{"formula": "Mo(110) surface with a 1/2 ML (2×1) oxygen overlayer in threefold sites", "case": "N atom (bonded to 2 C and Hf, and to 2 Mo of the surface) of intact adsorbed Hf(NMe2)4, surface concentration Γ = 0.89 nm⁻²", "xc": "r2SCAN ΔSCF on r2SCAN+rVV10 geometries", "remark": "not checked against measurements; partly dissociated, with a bond stretched by over 18%; at best metastable, as a reacted form is lower", "N 1s core-level shift (CLS) referenced to N with 2 C and one Hf as neighbors in the free Hf(NMe2)4 molecule, with the adsorbate-free substrate's work function added [eV]": 0.55, "initial-state N 1s binding-energy shift vs. N bound to 2 C and Hf in gas-phase TDMAH, after adding the adsorbate-free substrate's work function [eV]": 2.92, "final-state (screening) part of the N 1s shift (relative to N bonded to 2 C and Hf in gaseous Hf(NMe2)4, after adding the adsorbate-free surface's work function) [eV]": -2.37}
{"formula": "F/a-Al₂O₃ at 7.2 F atoms nm⁻²", "case": "N atom (bonded to 2 C and Si, and to Al of the surface) of intact adsorbed SiH3(NiPr2), surface concentration Γ = 0.90 nm⁻²", "xc": "r2SCAN ΔSCF on r2SCAN+rVV10 geometries", "remark": "not checked against measurements; one small patch, and a learned potential made the glass; the surface is metastable, as it has a lower form; a bond of the surface opens", "N 1s CLS (reference: N bonded to 2 C and Si in SiH₃(NiPr₂) gas) [eV]": 2.32, "initial-state part of the N 1s shift (relative to N bonded to 2 C and Si in gaseous SiH3(NiPr2)) [eV]": 3.42, "final-state (screening) part of the N 1s shift (relative to N bonded to 2 C and Si in gaseous SiH3(NiPr2)) [eV]": -1.10}